Computed values

At the r²SCAN and HSE06 level, gadolinium pyrogermanate in C2/m shows a static dielectric constant of 13.8. At the r²SCAN and r²SCAN+rVV10 level, CuScTe₂ in C2/m shows a static dielectric constant of 21.1. At the r²SCAN and HSE06 level, CuPtF₆ in P-1 shows a static dielectric constant of 5.0. According to r²SCAN+U and HSE06, NaNi(SO4)F·2H2O in P21/m has a static dielectric constant of 6.2. According to r²SCAN+U and HSE06, Sr₂ScMoO₆ in P2₁/c has a static dielectric constant of 32.5. According to r²SCAN and r²SCAN+rVV10, BaLaCuTe2Se in Cmcm has a static dielectric constant of 14.5. According to r²SCAN and HSE06, BaAgZnF6 in C2 has a static dielectric constant of 9.2. According to r2SCAN, barium zincate in Pnma has a static dielectric constant of 13.9.